[r2SCAN ΔSCF] amorphous InGaZnO4 (cooled at 3 K/ps), Zn atom (neighbours O at 1.97, 2.05, 2.14 and 2.32 Å; H at 1.65 Å; nearest metal Zn at 2.70 Å; 1.65 Å from the defect) at interstitial H (charge -1; as H on metal; nearest metals Zn at 1.6 Å, Zn at 1.8 Å, Ga at 3.0 Å, Zn at 3.4 Å and Zn at 3.4 Å) (remark: not checked against measurements; a learned potential made the glass; usually not the lowest form at this charge; includes a lasting rearrangement of the glass; without the cell's charged background, about 0.2 eV higher per unit of positive charge): core-level Zn 2p binding-energy shift (relative to its element's mean in the defect-free film) = 0.16 eV